Computed values

At the r2SCAN level, Cl trapped at a vacancy of B in ZrB2 in P6/mmm (Cl next to 3 B and 6 Zr) shows a shortest Cl-B distance of 2.18 Å, a shortest Cl-Zr distance of 2.59 Å and a distance of Cl from the nearest ideal B site (a vacated one) of 0.00 Å.